DFT results

Q: What does PBE+D3(BJ) give for a freestanding sheet of As₂S₃ (+2% in-plane uniaxial strain perpendicular to the shortest lattice vector)?
A: The ionization potential is 5.61 eV.

Task: estimate the RPBE result for a freestanding sheet of MoSe₂.
Answer: ionization potential 5.24 eV